First-principles data

AsHf6Sn2 (P-62m), gap: HSE06, wavelength: 365, period: 100, width: 30, height: 250 by r2SCAN, with independent particles → film's refractive index n at 365 nm 2.67, film's extinction coefficient k at 365 nm 2.27
WC-type HfS (P-6m2), gap: HSE06, wavelength: 365, period: 100, width: 30, height: 150 by PBEsol, with independent particles → film's refractive index n at 365 nm 2.75, film's extinction coefficient k at 365 nm 2.34
Co3ErSn6V3 (P6mm), gap: HSE06, wavelength: 365, period: 100, width: 30, height: 150 by r2SCAN, with independent particles → film's refractive index n at 365 nm 3.31, film's extinction coefficient k at 365 nm 2.56
FeNiAs4 (P21/c), gap: HSE06, wavelength: 365, period: 100, width: 30, height: 150 by r2SCAN, with independent particles → film's refractive index n at 365 nm 3.42, film's extinction coefficient k at 365 nm 3.25
Ni37O40 (I4/mmm), gap: HSE06, wavelength: 365, period: 100, width: 30, height: 150 by r2SCAN+U with the gap of HSE06, with independent particles → film's refractive index n at 365 nm 2.62, film's extinction coefficient k at 365 nm 0.41
Ge6MgMn6 (Cmmm), gap: HSE06, wavelength: 365, period: 100, width: 30, height: 150 by r2SCAN, with independent particles → film's refractive index n at 365 nm 2.84, film's extinction coefficient k at 365 nm 2.57
α-scandium, gap: HSE06, wavelength: 365, period: 100, width: 30, height: 150 by r2SCAN, with independent particles → film's refractive index n at 365 nm 1.35, film's extinction coefficient k at 365 nm 2.39
ordered Mg0.75Zn0.25Te (P-43m), gap: G0W0, wavelength: 365, period: 100, width: 30, height: 150 by r2SCAN+rVV10 with the gap of G0W0 from r2SCAN, with independent particles → film's refractive index n at 365 nm 2.68, film's extinction coefficient k at 365 nm 0.02
MgSbScTe (P63mc), gap: own, wavelength: 365, period: 100, width: 30, height: 150 by r2SCAN+rVV10, with independent particles → film's refractive index n at 365 nm 3.08, film's extinction coefficient k at 365 nm 2.76
GaAlSb2 (R3m), gap: own, wavelength: 365, period: 100, width: 30, height: 150 by r2SCAN+rVV10, with independent particles → film's refractive index n at 365 nm 4.50, film's extinction coefficient k at 365 nm 2.09
B2Fe5 (C2/c), gap: HSE06, wavelength: 365, period: 100, width: 30, height: 150 by r2SCAN+rVV10, with independent particles → film's refractive index n at 365 nm 2.35, film's extinction coefficient k at 365 nm 2.66
antiperovskite InNTi3, gap: HSE06, wavelength: 365, period: 100, width: 30, height: 150 by PBEsol, with independent particles → film's refractive index n at 365 nm 2.27, film's extinction coefficient k at 365 nm 2.39
Ag4Ga4Sr3 (Immm), gap: HSE06, wavelength: 365, period: 100, width: 30, height: 150 by r2SCAN, with independent particles → film's refractive index n at 365 nm 1.11, film's extinction coefficient k at 365 nm 1.50
Co2CuNi4 (R-3m), gap: HSE06, wavelength: 365, period: 100, width: 30, height: 150 by PBEsol, with independent particles → film's refractive index n at 365 nm 1.42, film's extinction coefficient k at 365 nm 3.16
AgHgLu2 (Fm-3m), gap: HSE06, wavelength: 365, period: 100, width: 30, height: 150 by PBEsol, with independent particles → film's refractive index n at 365 nm 2.23, film's extinction coefficient k at 365 nm 2.12
O6RuSr2Ta (P21/c), gap: own, wavelength: 365, period: 100, width: 30, height: 150 by r2SCAN, with independent particles → film's refractive index n at 365 nm 2.62, film's extinction coefficient k at 365 nm 0.89
Sc2Os5B4 (Pbam), gap: HSE06, wavelength: 365, period: 100, width: 30, height: 200 by r2SCAN, with independent particles → film's refractive index n at 365 nm 4.19, film's extinction coefficient k at 365 nm 3.00
F7V2 (Pbcn), gap: HSE06, wavelength: 365, period: 100, width: 30, height: 150 by r2SCAN, with independent particles → film's refractive index n at 365 nm 1.73, film's extinction coefficient k at 365 nm 0.09
Re2N (P63/mmc), gap: HSE06, wavelength: 365, period: 100, width: 30, height: 250 by r2SCAN, with independent particles → film's refractive index n at 365 nm 3.91, film's extinction coefficient k at 365 nm 2.45
Bi6NbO12 (R-3), gap: HSE06, wavelength: 365, period: 100, width: 30, height: 150 by PBEsol, with independent particles → film's refractive index n at 365 nm 3.26, film's extinction coefficient k at 365 nm 0.89
Ruddlesden–Popper O7Sr3V2, gap: own, wavelength: 365, period: 100, width: 30, height: 150 by r2SCAN+U, with independent particles → film's refractive index n at 365 nm 2.57, film's extinction coefficient k at 365 nm 1.16
Co3Se4 (C2/m), gap: HSE06, wavelength: 365, period: 100, width: 30, height: 150 by r2SCAN+rVV10, with independent particles → film's refractive index n at 365 nm 2.25, film's extinction coefficient k at 365 nm 2.08
Co3Pd4 (C2/m), gap: HSE06, wavelength: 365, period: 100, width: 30, height: 150 by PBEsol, with independent particles → film's refractive index n at 365 nm 1.60, film's extinction coefficient k at 365 nm 3.17
Co2Hf3In3 (P-62m), gap: HSE06, wavelength: 365, period: 100, width: 30, height: 150 by PBEsol, with independent particles → film's refractive index n at 365 nm 2.68, film's extinction coefficient k at 365 nm 3.01
N4ScZr3 (Pm-3m), gap: HSE06, wavelength: 365, period: 100, width: 30, height: 150 by PBEsol, with independent particles → film's refractive index n at 365 nm 1.99, film's extinction coefficient k at 365 nm 0.53
Sr2W2N5 (Ima2), gap: HSE06, wavelength: 365, period: 100, width: 30, height: 150 by r2SCAN, with independent particles → film's refractive index n at 365 nm 3.05, film's extinction coefficient k at 365 nm 1.68
As2F2OSr2Ti2 (I4/mmm), gap: own, wavelength: 365, period: 100, width: 30, height: 150 by r2SCAN, with independent particles → film's refractive index n at 365 nm 2.68, film's extinction coefficient k at 365 nm 1.52
CaO6Pb2Ru (P21/c), gap: HSE06, wavelength: 365, period: 100, width: 30, height: 150 by r2SCAN, with independent particles → film's refractive index n at 365 nm 2.13, film's extinction coefficient k at 365 nm 0.84
AgNbS2 (P63mc), gap: own, wavelength: 365, period: 100, width: 30, height: 150 by r2SCAN+rVV10, with independent particles → film's refractive index n at 365 nm 3.22, film's extinction coefficient k at 365 nm 1.45
Co4P4Sc3 (Immm), gap: HSE06, wavelength: 365, period: 100, width: 30, height: 150 by PBEsol, with independent particles → film's refractive index n at 365 nm 2.67, film's extinction coefficient k at 365 nm 2.33
Y5N4 (P-3m1), gap: HSE06, wavelength: 365, period: 100, width: 30, height: 150 by r2SCAN, with independent particles → film's refractive index n at 365 nm 2.66, film's extinction coefficient k at 365 nm 1.00
LuY3N4 (Cmmm), gap: own, wavelength: 365, period: 100, width: 30, height: 150 by r2SCAN, with independent particles → film's refractive index n at 365 nm 2.60, film's extinction coefficient k at 365 nm 0.92